MgZn$_2$Te$_3$ (space group Cc)
functional: strained cells' stresses (r²SCAN+rVV10)
longitudinal modulus, as AMSET was given it: 73 GPa

YCuTe$_2$ (space group P2/m)
functional: strained cells' stresses (r²SCAN+rVV10)
longitudinal modulus, as AMSET was given it: 81 GPa

BaMg2Sb2 (space group P-3m1)
functional: strained cells' stresses (r²SCAN+rVV10)
longitudinal modulus, as AMSET was given it: 78 GPa

MgIn2O4 (space group Imma)
functional: strained cells' stresses (r²SCAN)
longitudinal modulus, as AMSET was given it: 236 GPa

(C$_5$H$_5$NBr)(BF$_4$) (space group C2/c)
functional: strained cells' stresses (r²SCAN)
longitudinal modulus, as AMSET was given it: 19 GPa

CuGaGeTe$_4$ (space group I-4)
functional: strained cells' stresses (r²SCAN)
longitudinal modulus, as AMSET was given it: 67 GPa

MgHg$_2$Te$_3$ (space group Imm2), temperature: 600, bands: hse06, carriers: electrons, doping: 19
functional: strained cells' stresses (r²SCAN+rVV10)
longitudinal modulus, as AMSET was given it: 59 GPa

BaSiP$_2$ (space group C2/c)
functional: strained cells' stresses (r²SCAN+rVV10)
longitudinal modulus, as AMSET was given it: 106 GPa

MgCdZn$_2$Te$_4$ (space group I-42m)
functional: strained cells' stresses (r²SCAN+rVV10)
longitudinal modulus, as AMSET was given it: 69 GPa

arsenopyrite-type FeAsTe
functional: strained cells' stresses (r²SCAN)
longitudinal modulus, as AMSET was given it: 250 GPa

BaMg$_2$S$_3$ (space group Immm)
functional: strained cells' stresses (r²SCAN)
longitudinal modulus, as AMSET was given it: 103 GPa

Mo$_2$SeS$_3$ (space group P3m1)
functional: strained cells' stresses (r²SCAN+rVV10)
longitudinal modulus, as AMSET was given it: 108 GPa

Ga2GeSe (space group I-42d)
functional: strained cells' stresses (r²SCAN)
longitudinal modulus, as AMSET was given it: 107 GPa

kesterite Cu$_2$ZnSiS$_4$
functional: strained cells' stresses (r²SCAN+rVV10)
longitudinal modulus, as AMSET was given it: 142 GPa

Mg$_2$CdZn$_2$Te$_5$ (space group C2), temperature: 900, bands: hse06, carriers: holes, doping: 19
functional: strained cells' stresses (r²SCAN+rVV10)
longitudinal modulus, as AMSET was given it: 67 GPa

half-Heusler ZrCoSb
functional: strained cells' stresses (r²SCAN)
longitudinal modulus, as AMSET was given it: 261 GPa